G0W0@ωB97X-D3(BJ)//ωB97X-D3(BJ) predicts that gaseous CHFClI (name: chlorofluoroiodomethane) has a binding energy of occupied level 7, counted from the highest, with levels of like energy grouped of 17.6 eV and a binding energy of occupied level 8, counted from the highest, with levels of like energy grouped of 18.8 eV.
G0W0@ωB97X-D3(BJ)//ωB97X-D3(BJ) predicts that gaseous RuCpH(CO) (name: carbonyl(cyclopentadienyl)hydridoruthenium) (remark: not checked against measurements) has a binding energy of occupied level 7, counted from the highest, with levels of like energy grouped of 13.6 eV, a binding energy of occupied level 8, counted from the highest, with levels of like energy grouped of 14.4 eV, a binding energy of occupied level 9, counted from the highest, with levels of like energy grouped of 15.0 eV, a binding energy of occupied level 10, counted from the highest, with levels of like energy grouped of 15.1 eV, a binding energy of occupied level 11, counted from the highest, with levels of like energy grouped of 18.0 eV and a binding energy of occupied level 12, counted from the highest, with levels of like energy grouped of 18.2 eV.
G0W0@ωB97X-D3(BJ)//ωB97X-D3(BJ) predicts that gaseous Rh(allyl)(CO)3 (name: (allyl)tricarbonylrhodium) (remark: not checked against measurements) has a binding energy of occupied level 7, counted from the highest, with levels of like energy grouped of 13.4 eV, a binding energy of occupied level 8, counted from the highest, with levels of like energy grouped of 13.9 eV, a binding energy of occupied level 9, counted from the highest, with levels of like energy grouped of 14.9 eV, a binding energy of occupied level 10, counted from the highest, with levels of like energy grouped of 15.2 eV, a binding energy of occupied level 11, counted from the highest, with levels of like energy grouped of 15.7 eV and a binding energy of occupied level 12, counted from the highest, with levels of like energy grouped of 15.9 eV.
G0W0@ωB97X-D3(BJ)//ωB97X-D3(BJ) gives gaseous Rh(OAc) (name: (acetato)rhodium) (remark: not checked against measurements) a binding energy of occupied level 7, counted from the highest, with levels of like energy grouped of 10.6 eV, a binding energy of occupied level 8, counted from the highest, with levels of like energy grouped of 10.9 eV, a binding energy of occupied level 9, counted from the highest, with levels of like energy grouped of 10.9 eV, a binding energy of occupied level 10, counted from the highest, with levels of like energy grouped of 11.5 eV, a binding energy of occupied level 11, counted from the highest, with levels of like energy grouped of 11.6 eV and a binding energy of occupied level 12, counted from the highest, with levels of like energy grouped of 13.4 eV.